Crystal  Symmetry  System  Functional  Result
LaNdO2Te  #107  temperature: 300  DFT-r2SCAN  lattice thermal conductivity along c at 300 K by the Boltzmann equation in r2SCAN 3.75 W/(m K); rise in the lattice thermal conductivity in r2SCAN at 300 K with one isotope of each element 2.3 %
calcium digermanide  #141  (112)-oriented surface  DFT-PBEsol  surface energy 0.49 J/m2
LuScO3  R-3  -  DFT-r2SCAN  mean linear thermal expansion at 300 K in the full quasi-harmonic approximation by r2SCAN 6.6 10⁻⁶/K; share of the positive part of the expansion at 300 K that modes with a negative Grüneisen parameter cancel, by r2SCAN 1 %
OsIr  #51  -  DFT-r2SCAN  net magnetic moment 0.00 μB/atom
YCo4Ga  #65  (131)-oriented surface  DFT-r2SCAN  work function 4.08 eV
Cu4ZnTa3O12  #146  temperature: 300  r2SCAN+U  share of the heat-carrying phonons' scattering that is by four-phonon collisions at 300 K by the Boltzmann equation in r2SCAN+U 11.2 %; free path beyond which half of the heat is carried at 300 K by the Boltzmann equation in r2SCAN+U 7.0 nm
GeSeS  Pmmn  -  r2SCAN+D4  shear modulus 16 GPa; Young's modulus 41 GPa
HgCd4Te5  R3m  -  HSE06+D3  formation energy -0.41 eV/atom